PBEsol on r2SCAN+rVV10 geometries predicts that a free-standing (101) film of 4 cation layers cut from anatase (I41/amd) TiO2 (bare) (remark: not checked against measurements; these methods wrongly put other TiO2 phases below rutile) has an energy relative to the bulk rutile (P42/mnm) phase of 113.0 meV per cation and an energy of the crystal that it was cut from relative to the bulk rutile (P42/mnm) phase of -63.4 meV per cation.

PBE0-D3(BJ)/SMD//B3LYP-D4 predicts that the aqueous cleavage of the Si-O bond of SiF2-O in the ring SiF2O(SiH2O)2 (a cluster model of strained SiO2) by water (helped by H3PO4) (3 further explicit waters, etchant at 1 mol/L, associative path) (remark: this method missed its lab check; in ωB97M-V/SMD it lies below a neighboring minimum, so is no barrier from that side) has a Gibbs energy of the second transition state relative to the separated reactants (H transfer, 25 °C) of 27.2 kJ/mol and a Gibbs energy of the third transition state relative to the separated reactants (Si-O breaks and H transfer, 25 °C) of 30.0 kJ/mol.

LAK on r2SCAN geometries predicts that a Zn atom (neighbours O at 1.95, 2.01, 2.06, 2.09 and 2.13 Å; nearest metal Ga at 2.97 Å; 4.4 Å from the defect) at interstitial H (charge 0; as H on metal; nearest metals Zn at 1.7 Å, Ga at 2.1 Å, Zn at 2.8 Å, Ga at 3.2 Å and In at 3.4 Å) in amorphous InGaZnO4 quenched at 3 K/ps (remark: a learned potential made the glass; the isotropic part lacks core polarization; this form is never the stable one in HSE06) has an isotropic ⁶⁷Zn hyperfine coupling of -0.9 MHz, a principal ⁶⁷Zn hyperfine value (smallest in size) of 1.3 MHz, a principal ⁶⁷Zn hyperfine value (middle in size) of -1.8 MHz and a principal ⁶⁷Zn hyperfine value (largest in size) of -2.2 MHz.

r2SCAN+rVV10 predicts that the band of the antisymmetric Si-Cl stretch of Cl bonded to Si (mixed with the skeletal bend at Si bonded to three Cl and O; the lower in wavenumber of 2 such; one mode per cell) at the reacting site after the step O-H* + SiCl4 → O-SiCl3* + HCl on a-SiO2 with 4.1 surface OH sites per nm² (lateral cell size 1.5 nm²) (remark: not checked against measurements; one small patch, and a learned potential made the glass; the product may have lower forms) has an infrared intensity (per cell, field normal to the surface) of 60 km/mol.

scalar-relativistic MP2 predicts that an isolated system of one neutral nitrogen atom and one neutral bromine atom (zero of energy at infinitely separated atoms, lowest electronic state obtained) (remark: not checked against measurements) has an interaction energy (1.1 Å apart) of 20.58 eV, an interaction energy (1.2 Å apart) of 10.30 eV, an interaction energy (1.3 Å apart) of 4.352 eV, an interaction energy (1.4 Å apart) of 1.006 eV, an interaction energy (1.5 Å apart) of -0.791 eV and an interaction energy (1.6 Å apart) of -1.675 eV.

r2SCAN+rVV10 gives HfCl4 adsorbed on a full inhibitor layer of hexanethiol (bound by HexSH + OH* → C6H13S* + H2O; 4.2 per nm²), less one molecule per cell, on a-HfO2 slab with 6.7 surface OH per nm² (lateral cell area: 1.19 nm²) (remark: not checked against measurements; includes a rearrangement of the surface; one patch of a glass that a learned potential made) a molecular adsorption energy (negative if bound) of -1.92 eV.

ωB97M-V//ωB97X-D3(BJ) predicts that gaseous SnF(NH2)2 (name: diamidofluorotin) has a change in the cation's energy on relaxing from the neutral's geometry of -0.94 eV and a change in the anion's energy on relaxing from the neutral's geometry of -0.66 eV.

transition-state theory on ωB97M(2)//PBE0-D3(BJ) gives the gas-phase reaction TeH(SH) → Te + H2S (remark: not checked against measurements; the products need a change of spin) a log10 of the high-pressure rate constant in s⁻¹ (200 °C) of -2.6, a log10 of the high-pressure rate constant in s⁻¹ (300 °C) of 0.1 and a log10 of the high-pressure rate constant in s⁻¹ (400 °C) of 2.0.

ωB97M-V//ωB97X-D3(BJ) gives gaseous NiCl2(AsH3) (name: (arsine)dichloronickel) (remark: the singlet is spin-contaminated, so the true gap may differ much) an electronic energy of the singlet relative to the triplet of 0.43 eV.

r2SCAN predicts that GaAs (F-43m) with a substitutional germanium concentration of 1.4×10²¹ cm⁻³ (6.25% of the gallium sublattice) (non-SOC calculation, ordered array of neutral impurities, host at its undoped r2SCAN lattice constants) (remark: the same calculation in HSE06 missed its lab check; the sampled k-points may miss some valleys) has a rise of the absorption edge (undoped host with as many electrons in jellium) of 0.943 eV, an optical effective mass (undoped host with as many electrons in jellium) of 0.233 m_e and a unscreened plasma energy (undoped host with as many electrons in jellium) of 2.85 eV.

LDA gives anatase TiO2 with 1 S for O in 8 formula units (stress-free, space group Cm, the ideal anatase cell's axes a ≤ b) (remark: not checked against measurements; functionals give different space groups) a lattice constant a of 3.744 Å, a lattice constant b of 3.784 Å, a lattice constant c of 9.637 Å, a volume per formula unit of 34.13 Å³ and a largest deviation of a cell angle from 90° of 1.4 degrees.

HSE06 gives an adjacent top–bottom S vacancy pair in free-standing monolayer 1T-PtS2 (remark: may be a broken-symmetry spin state; such sites, shapes and spins missed their lab check) a net spin moment (charge 0) of 0.0 μB.